We ran MACE-MPA-0 (machine-learned potential) on LaHgGa2Al4 in P4/mmm (remark: doubtful: it relaxed to a cell whose proportions differ from the given one's by over 8%) and found that its C<sub>44</sub> is 32.13 GPa, its isotropic Poisson ratio (VRH) is 0.338, its polycrystalline P-wave velocity is 4.231 km/s, its speed of sound (shear waves, polycrystal) is 2.094 km/s and its elastic-constant Debye temperature T<sub>D</sub> is 255.9 K.
We ran PET-OMat-S (machine-learned potential) on C1 Mn2 in P6<sub>3</sub>/mmc, hexagonal and found that its C<sub>44</sub> is 189.5 GPa, its isotropic Poisson ratio (VRH) is 0.195, its polycrystalline P-wave velocity is 8.467 km/s, its speed of sound (shear waves, polycrystal) is 5.213 km/s and its elastic-constant Debye temperature T<sub>D</sub> is 826.5 K.
We ran PET-OMat-S+D3(BJ) (machine-learned potential) on Cd4 Mg3 S6 Se1 in R3m, rhombohedral and found that its C<sub>44</sub> is 14.37 GPa, its isotropic Poisson ratio (VRH) is 0.366, its polycrystalline P-wave velocity is 4.524 km/s, its speed of sound (shear waves, polycrystal) is 2.078 km/s and its elastic-constant Debye temperature T<sub>D</sub> is 240.3 K.
When Sr<sub>2</sub>CN<sub>2</sub>H<sub>2</sub> in P-3m1, trigonal is calculated with PET-OMat-S (machine-learned potential), the C<sub>44</sub> is 14.21 GPa, the isotropic Poisson ratio (VRH) is 0.287, the polycrystalline P-wave velocity is 4.912 km/s, the speed of sound (shear waves, polycrystal) is 2.684 km/s and the elastic-constant Debye temperature T<sub>D</sub> is 345.4 K.
When Ni1 V8 in I4/mmm, tetragonal is calculated with MEAM (force field), the C<sub>44</sub> is 68.10 GPa, the isotropic Poisson ratio (VRH) is 0.333, the polycrystalline P-wave velocity is 6.277 km/s, the speed of sound (shear waves, polycrystal) is 3.139 km/s and the elastic-constant Debye temperature T<sub>D</sub> is 442.7 K.
Experimentally, Mo (Im-3m) has a longitudinal speed of sound of 6286 m/s and a transverse speed of sound of 3.4 km/s (293 K). Experimentally, Mo (bcc, Im-3m) has a Poisson's ratio of 0.3 (298 K) and a Debye temperature of 380 K (mean value). When Mo in P6/mmm is calculated with EAM (force field) (remark: doubtful: it relaxed to a cell whose proportions differ from the given one's by over 8%), the C<sub>44</sub> is 41.71 GPa, the isotropic Poisson ratio (VRH) is 0.294, the polycrystalline P-wave velocity is 4.977 km/s, the speed of sound (shear waves, polycrystal) is 2.687 km/s and the elastic-constant Debye temperature T<sub>D</sub> is 347.7 K.
When Bi1 Br6 Cs1 Ge1 in P312, trigonal is calculated with PET-OMAD-S (machine-learned potential), the C<sub>44</sub> is 4.71 GPa, the isotropic Poisson ratio (VRH) is 0.359, the polycrystalline P-wave velocity is 2.102 km/s, the speed of sound (shear waves, polycrystal) is 0.985 km/s and the elastic-constant Debye temperature T<sub>D</sub> is 95.98 K.
We ran PET-MAD-S 1.6 (machine-learned potential) on Ca4 Sr1 Te5 in R-3m, rhombohedral and found that its C<sub>44</sub> is 30.08 GPa, its isotropic Poisson ratio (VRH) is 0.242, its polycrystalline P-wave velocity is 4.058 km/s, its speed of sound (shear waves, polycrystal) is 2.366 km/s and its elastic-constant Debye temperature T<sub>D</sub> is 242.4 K.
When C4 Mo1 V5 in P4/m, tetragonal is calculated with GFN1-xTB (tight binding), the C<sub>44</sub> is 63.31 GPa, the isotropic Poisson ratio (VRH) is 0.346, the polycrystalline P-wave velocity is 5.878 km/s, the speed of sound (shear waves, polycrystal) is 2.849 km/s and the elastic-constant Debye temperature T<sub>D</sub> is 452.0 K.
We ran PET-OMat-S (machine-learned potential) on Cr3 Ge2 Nb3 in R32, rhombohedral and found that its C<sub>44</sub> is 79.78 GPa, its isotropic Poisson ratio (VRH) is 0.318, its polycrystalline P-wave velocity is 5.931 km/s, its speed of sound (shear waves, polycrystal) is 3.065 km/s and its elastic-constant Debye temperature T<sub>D</sub> is 416.8 K.
We ran SevenNet-l3i5 (machine-learned potential) on FeCo4Sn5 in P4/mmm and found that its C<sub>44</sub> is 37.63 GPa, its isotropic Poisson ratio (VRH) is 0.370, its polycrystalline P-wave velocity is 3.917 km/s, its speed of sound (shear waves, polycrystal) is 1.778 km/s and its elastic-constant Debye temperature T<sub>D</sub> is 238.2 K.
We ran PET-OMat-S (machine-learned potential) on Al9 Sr1 V2 in P6/mmm, hexagonal and found that its C<sub>44</sub> is 40.31 GPa, its isotropic Poisson ratio (VRH) is 0.232, its polycrystalline P-wave velocity is 6.463 km/s, its speed of sound (shear waves, polycrystal) is 3.817 km/s and its elastic-constant Debye temperature T<sub>D</sub> is 483.7 K.
We ran PET-OMat-S (machine-learned potential) on Cr1 Fe5 Tl2 in I4/mmm, tetragonal and found that its C<sub>44</sub> is 54.33 GPa, its isotropic Poisson ratio (VRH) is 0.333, its polycrystalline P-wave velocity is 3.640 km/s, its speed of sound (shear waves, polycrystal) is 1.821 km/s and its elastic-constant Debye temperature T<sub>D</sub> is 247.8 K.
We ran MACE-MPA-0 (machine-learned potential) on Au3 Mo1 in R-3m, rhombohedral and found that its C<sub>44</sub> is 25.07 GPa, its isotropic Poisson ratio (VRH) is 0.426, its polycrystalline P-wave velocity is 3.309 km/s, its speed of sound (shear waves, polycrystal) is 1.189 km/s and its elastic-constant Debye temperature T<sub>D</sub> is 155.5 K.
We ran PET-OMat-S (machine-learned potential) on CuIn4 in I41/a and found that its C<sub>44</sub> is 7.24 GPa, its isotropic Poisson ratio (VRH) is 0.382, its polycrystalline P-wave velocity is 2.395 km/s, its speed of sound (shear waves, polycrystal) is 1.045 km/s and its elastic-constant Debye temperature T<sub>D</sub> is 122.0 K.
We ran PET-OMat-S (machine-learned potential) on Ag2 Al1 Hg1 Sc4 in R-3m, rhombohedral (at the lattice parameters of Sc<sub>4</sub>Ag<sub>2</sub>ZnAl) and found that its C<sub>44</sub> is 30.14 GPa, its isotropic Poisson ratio (VRH) is 0.334, its polycrystalline P-wave velocity is 4.586 km/s, its speed of sound (shear waves, polycrystal) is 2.292 km/s and its elastic-constant Debye temperature T<sub>D</sub> is 282.4 K.
We ran GFN1-xTB (tight binding) on Al2 As1 P1 in R-3m, rhombohedral (at the lattice parameters of Ga<sub>2</sub>PAs) and found that its C<sub>44</sub> is 21.72 GPa, its isotropic Poisson ratio (VRH) is 0.275, its polycrystalline P-wave velocity is 5.036 km/s, its speed of sound (shear waves, polycrystal) is 2.805 km/s and its elastic-constant Debye temperature T<sub>D</sub> is 320.6 K.
We ran PET-MAD-S 1.6 (machine-learned potential) on Ag1 Mg1 Rb1 Te2 in I-4m2, tetragonal and found that its C<sub>44</sub> is 8.12 GPa, its isotropic Poisson ratio (VRH) is 0.291, its polycrystalline P-wave velocity is 2.718 km/s, its speed of sound (shear waves, polycrystal) is 1.476 km/s and its elastic-constant Debye temperature T<sub>D</sub> is 154.4 K.
We ran PET-OMat-S (machine-learned potential) on Co5 Ni2 Pt1 in I4/mmm, tetragonal and found that its C<sub>44</sub> is 133.3 GPa, its isotropic Poisson ratio (VRH) is 0.237, its polycrystalline P-wave velocity is 5.036 km/s, its speed of sound (shear waves, polycrystal) is 2.958 km/s and its elastic-constant Debye temperature T<sub>D</sub> is 432.4 K.
When WRu2Zn in Fm-3m is calculated with AM05, the C<sub>44</sub> is 139.1 GPa, the isotropic Poisson ratio (VRH) is 0.316, the polycrystalline P-wave velocity is 5.771 km/s, the speed of sound (shear waves, polycrystal) is 2.995 km/s and the elastic-constant Debye temperature T<sub>D</sub> is 417.0 K.
When C4 Si1 Ti2 W1 in P3m1, trigonal is calculated with PET-OMat-S (machine-learned potential), the C<sub>44</sub> is 47.46 GPa, the isotropic Poisson ratio (VRH) is 0.349, the polycrystalline P-wave velocity is 6.662 km/s, the speed of sound (shear waves, polycrystal) is 3.209 km/s and the elastic-constant Debye temperature T<sub>D</sub> is 462.3 K.
When Be1 S1 Te3 Zn3 in R3m, rhombohedral is calculated with PET-OMAD-S (machine-learned potential), the C<sub>44</sub> is 23.75 GPa, the isotropic Poisson ratio (VRH) is 0.292, the polycrystalline P-wave velocity is 4.173 km/s, the speed of sound (shear waves, polycrystal) is 2.261 km/s and the elastic-constant Debye temperature T<sub>D</sub> is 259.9 K.
We ran PET-OMat-S+D3(BJ) (machine-learned potential) on Cu3 S1 Se3 V1 in R3m, rhombohedral and found that its C<sub>44</sub> is 27.31 GPa, its isotropic Poisson ratio (VRH) is 0.274, its polycrystalline P-wave velocity is 3.791 km/s, its speed of sound (shear waves, polycrystal) is 2.117 km/s and its elastic-constant Debye temperature T<sub>D</sub> is 258.7 K.
We ran MACE-MPA-0 (machine-learned potential) on V3MoC4 in P4/mmm and found that its C<sub>44</sub> is 134.4 GPa, its isotropic Poisson ratio (VRH) is 0.271, its polycrystalline P-wave velocity is 9.302 km/s, its speed of sound (shear waves, polycrystal) is 5.214 km/s and its elastic-constant Debye temperature T<sub>D</sub> is 818.2 K.
We ran MACE-MPA-0 (machine-learned potential) on Mo1 Ni9 Sb2 in P4/mmm, tetragonal and found that its C<sub>44</sub> is 73.01 GPa, its isotropic Poisson ratio (VRH) is 0.324, its polycrystalline P-wave velocity is 5.225 km/s, its speed of sound (shear waves, polycrystal) is 2.664 km/s and its elastic-constant Debye temperature T<sub>D</sub> is 381.4 K.
When Be1 Cd2 Hg1 S4 in I-42m, tetragonal is calculated with PET-OMat-S (machine-learned potential), the C<sub>44</sub> is 32.99 GPa, the isotropic Poisson ratio (VRH) is 0.320, the polycrystalline P-wave velocity is 4.265 km/s, the speed of sound (shear waves, polycrystal) is 2.197 km/s and the elastic-constant Debye temperature T<sub>D</sub> is 258.6 K.
We ran MACE-MPA-0 (machine-learned potential) on C2 Cr2 Ta1 in R-3m, rhombohedral and found that its C<sub>44</sub> is 79.33 GPa, its isotropic Poisson ratio (VRH) is 0.292, its polycrystalline P-wave velocity is 6.577 km/s, its speed of sound (shear waves, polycrystal) is 3.564 km/s and its elastic-constant Debye temperature T<sub>D</sub> is 543.5 K.
When Pt3 Re1 in P6<sub>3</sub>/mmc, hexagonal is calculated with hybrid DFT (HSE06), the C<sub>44</sub> is 94.49 GPa, the isotropic Poisson ratio (VRH) is 0.335, the polycrystalline P-wave velocity is 4.686 km/s, the speed of sound (shear waves, polycrystal) is 2.335 km/s and the elastic-constant Debye temperature T<sub>D</sub> is 317.0 K.
When Co1 Ni2 Ti1 in P4/mmm, tetragonal is calculated with SevenNet-0 (machine-learned potential), the C<sub>44</sub> is 70.23 GPa, the isotropic Poisson ratio (VRH) is 0.362, the polycrystalline P-wave velocity is 5.711 km/s, the speed of sound (shear waves, polycrystal) is 2.659 km/s and the elastic-constant Debye temperature T<sub>D</sub> is 392.7 K.
When Cd2 Hg4 S3 Se3 in P3m1, trigonal is calculated with DFT (PBEsol), the C<sub>44</sub> is 12.72 GPa, the isotropic Poisson ratio (VRH) is 0.375, the polycrystalline P-wave velocity is 3.290 km/s, the speed of sound (shear waves, polycrystal) is 1.473 km/s and the elastic-constant Debye temperature T<sub>D</sub> is 164.9 K.
We ran SevenNet-0 (machine-learned potential) on Mg1 Pb1 Se2 in P4/mmm, tetragonal and found that its C<sub>44</sub> is 21.75 GPa, its isotropic Poisson ratio (VRH) is 0.288, its polycrystalline P-wave velocity is 3.982 km/s, its speed of sound (shear waves, polycrystal) is 2.172 km/s and its elastic-constant Debye temperature T<sub>D</sub> is 243.5 K.
We ran hybrid DFT (HSE06) on B2 PdAl in Pm-3m (on the lattice of PdGa) and found that its C<sub>44</sub> is 73.83 GPa, its isotropic Poisson ratio (VRH) is 0.336, its polycrystalline P-wave velocity is 5.293 km/s, its speed of sound (shear waves, polycrystal) is 2.629 km/s and its elastic-constant Debye temperature T<sub>D</sub> is 358.6 K.